Computed values

| Crystal | Case | Method | Remark | Share of sites most stable in charge state 0 [%] | Share of sites most stable in charge state +2 [%] |
|---|---|---|---|---|---|
| O-vacancy defect in a-In-Ga-Zn-O of metal composition In:Ga:Zn = 3:2:1 (atomic) | 32 sampled sites that can trap electrons, Fermi level at the conduction band minimum | HISS | a learned potential made the glass; not checked against measurements | 53 | 47 |